GaInS$_2$, isolated sheet, -3% equibiaxial in-plane strain
functional: PW91
remark: doubtful
ionization potential (IP): 6.39 eV

Pb$_2$ZrBaO$_7$ in Imma, #74
functional: HSE06@PBE
theoretical electronic band gap: 1.68 eV

MnPb$_2$O$_3$F in P4/nmm, #129
functional: PBE+U
theoretical k-mesh bandgap (can be wider than the actual bandgap, values under 0.1 eV given as 0): 0.00 eV

VTl$_2$CS in P$\bar{6}$m2, #187, non-spin-polarized
functional: SCAN
volume per atom: 19.6 Å3/atom

Si$_4$C$_3$Ge in R3m, #160
functional: rev-vdW-DF2
a-axis length: 3.048 angstrom
unit-cell edge length c: 39.87 angstrom
mass density: 3.431 g cm⁻³
mean distance to the closest neighbouring atom: 1.957 angstrom

MoTaSe$_2$Te$_2$ in P$\bar{6}$m2, #187
functional: r²SCAN+rVV10
near-Fermi-level density of states (DOS, window half-width ≈ 0.2 eV): 0.737 states/eV per atom

NbTa$_2$N$_3$ in Imm2, #44, -1.5% strain applied along the [010] axis
functional: PET-MAD-S 1.6 (machine-learned potential)
volume per atom: 10.7 Å3/atom

W2TiGeSi5 in I4mm, +2% biaxial strain in the (001) plane
functional: DFT (PBEsol)
a-axis length: 3.270 angstrom
unit-cell edge length c: 23.91 angstrom
mass density: 8.165 g cm⁻³
mean distance to the closest neighbouring atom: 2.619 angstrom
shortest Si nearest-neighbour distance: 2.595 angstrom
longest Si bond length in the first coordination shell: 2.771 angstrom